First-principles data

1. NbW2MoSe8 [Pmm2]: MS2 (remark: doubtful) D(E) averaged from about 0.4 eV below to about 0.4 eV above E_F 0.257 states/eV per atom
2. monoclinic Cd4Co4YLaAs4 [Pm, monoclinic], on the lattice of LaYCo4Au4As4: r2SCAN D(E) averaged from about 0.4 eV below to about 0.4 eV above E_F 0.562 states/eV per atom
3. CaFe2O4 [Cmcm], -2% uniaxial strain along [001]: PBEsol D(E) averaged from about 0.4 eV below to about 0.4 eV above E_F 0.660 states/eV per atom, spin polarization near the Fermi level -32.02 %, max. atomic spin moment m_s 2.914 μB, uniaxial tensile stress (negative in compression) -3.167 GPa; vs experimental value: unstrained CaFe2O4 (Pnma): ordered moment 4 μB (for Fe, 4.2 K)
4. trigonal Mo3W4N7 [P3m1, trigonal]: revTPSS D(E) averaged from about 0.4 eV below to about 0.4 eV above E_F 0.544 states/eV per atom
5. monoclinic MoNbTi2S8 [C2/m, monoclinic], -1% biaxial strain in the (100) plane: PBE D(E) averaged from about 0.4 eV below to about 0.4 eV above E_F 0.472 states/eV per atom
6. monoclinic Pd2Se3S [P21, monoclinic], +1% uniaxial strain along [010]: rev-vdW-DF2 (remark: doubtful) D(E) averaged from about 0.4 eV below to about 0.4 eV above E_F 0.253 states/eV per atom
7. trigonal VTaN2 [P3m1, trigonal], -1% uniaxial strain along [0001]: r2SCAN D(E) averaged from about 0.4 eV below to about 0.4 eV above E_F 0.540 states/eV per atom, strain energy per atom 1.924 meV per atom, uniaxial tensile stress (negative in compression) -5.296 GPa
8. trigonal Ga4Hg4SSe7 [P3m1, trigonal], on the lattice of In4Ga4SSe7: PBE+D3(BJ) D(E) averaged from about 0.4 eV below to about 0.4 eV above E_F 0.463 states/eV per atom
9. MnPt [P4/mmm]: PBE (remark: doubtful: the run may have ended in a false, metastable or unconverged electronic or spin state) D(E) averaged from about 0.4 eV below to about 0.4 eV above E_F 0.460 states/eV per atom, max. atomic spin moment m_s 4.053 μB; vs experimental value: ordered moment 4.3 μB (for Mn, atomically ordered)
10. W2Mo2Se3Te5 [Pm], +0.75% biaxial strain in the (001) plane: r2SCAN+D3(BJ) D(E) averaged from about 0.4 eV below to about 0.4 eV above E_F 0.256 states/eV per atom, strain energy per atom 1.533 meV per atom, mean in-plane normal stress in the tension-positive convention 1.360 GPa
11. rhombohedral NbZr6N7 [R-3m, rhombohedral]: AM05 D(E) averaged from about 0.4 eV below to about 0.4 eV above E_F 0.328 states/eV per atom
12. orthorhombic Ni8As6BiSb [Fmm2, orthorhombic], -1.5% uniaxial strain along [001]: LDA D(E) averaged from about 0.4 eV below to about 0.4 eV above E_F 0.616 states/eV per atom
13. orthorhombic TiIrCoRuSi8 [Pmm2, orthorhombic]: RPBE D(E) averaged from about 0.4 eV below to about 0.4 eV above E_F 0.276 states/eV per atom
14. cubic ZnAl5O8 [F-43m, cubic], on the lattice of Fe5ZnO8: vdW-DF-C09 D(E) averaged from about 0.4 eV below to about 0.4 eV above E_F 0.086 states/eV per atom
15. B2Al4N3Sb3 [P3m1]: r2SCAN+rVV10 D(E) averaged from about 0.4 eV below to about 0.4 eV above E_F 0.244 states/eV per atom
16. CoS2 [Pa-3], at 1.5 GPa: PBE D(E) averaged from about 0.4 eV below to about 0.4 eV above E_F 0.537 states/eV per atom, spin polarization near the Fermi level 30.60 %, max. atomic spin moment m_s 0.745 μB; vs experimental value: CoS2 (pyrite type, Pa-3) at ambient pressure: ordered moment 0.882 μB (single crystal, for Co, 20 K, unpolarised neutron diffraction)
17. cubic Zn4Cu4AsP3 [P-43m, cubic], -1.5% biaxial strain in the (001) plane: PBE D(E) averaged from about 0.4 eV below to about 0.4 eV above E_F 0.090 states/eV per atom, mean in-plane normal stress in the tension-positive convention -1.361 GPa
18. CoNi3Si8 [P4/mmm], +2% biaxial strain in the (001) plane: PBE D(E) averaged from about 0.4 eV below to about 0.4 eV above E_F 0.227 states/eV per atom, strain energy per atom 6.090 meV per atom, mean in-plane normal stress in the tension-positive convention 3.805 GPa
19. cubic Co7Ti4Ge6 [Im-3m, cubic]: PBE D(E) averaged from about 0.4 eV below to about 0.4 eV above E_F 0.670 states/eV per atom
20. tetragonal FeBa2TeO6 [P4/mmm, tetragonal], P4/mmm order with 67% unlike pairs: BLYP+U D(E) averaged from about 0.4 eV below to about 0.4 eV above E_F 0.083 states/eV per atom, spin polarization near the Fermi level 6.71 %, max. atomic spin moment m_s 4.101 μB
21. monoclinic MoTi5N6 [C2/m, monoclinic], -2.4% uniaxial strain along [001]: WC D(E) averaged from about 0.4 eV below to about 0.4 eV above E_F 0.438 states/eV per atom
22. orthorhombic Ti2VHfO8 [Cmmm, orthorhombic], -1.6% uniaxial strain along [100]: PBEsol (remark: doubtful) D(E) averaged from about 0.4 eV below to about 0.4 eV above E_F 0.275 states/eV per atom, spin polarization near the Fermi level 90.94 %
23. InAgO [P-42m]: optB88-vdW D(E) averaged from about 0.4 eV below to about 0.4 eV above E_F 0.206 states/eV per atom
24. Ti3Ru5RhAl3 [P4mm]: revPBE D(E) averaged from about 0.4 eV below to about 0.4 eV above E_F 0.438 states/eV per atom
25. hexagonal PtMnGe [P63/mmc, hexagonal], no spin: r2SCAN (remark: doubtful) D(E) averaged from about 0.4 eV below to about 0.4 eV above E_F 1.294 states/eV per atom
26. trigonal WSiC2 [P3m1, trigonal]: PBEsol D(E) averaged from about 0.4 eV below to about 0.4 eV above E_F 0.336 states/eV per atom
27. orthorhombic Ti3ZrSi4 [Cmc21, orthorhombic]: r2SCAN+rVV10 D(E) averaged from about 0.4 eV below to about 0.4 eV above E_F 0.354 states/eV per atom
28. FeCr2O4 [Fd-3m]: LDA (remark: doubtful) D(E) averaged from about 0.4 eV below to about 0.4 eV above E_F 0.499 states/eV per atom, spin polarization near the Fermi level 79.87 %
29. rhombohedral CoIr [R-3m, rhombohedral], +1.2% uniaxial strain along [0001]: PBE D(E) averaged from about 0.4 eV below to about 0.4 eV above E_F 1.271 states/eV per atom, max. atomic spin moment m_s 1.516 μB
30. CoNiSi4 [R-3m], -2.4% uniaxial strain along [0001], other dimensions held: r2SCAN D(E) averaged from about 0.4 eV below to about 0.4 eV above E_F 0.180 states/eV per atom
31. PtSSe [P3m1]: rSCAN D(E) averaged from about 0.4 eV below to about 0.4 eV above E_F 0.176 states/eV per atom
32. Co3NiSi8 [Cmmm]: PBEsol D(E) averaged from about 0.4 eV below to about 0.4 eV above E_F 0.281 states/eV per atom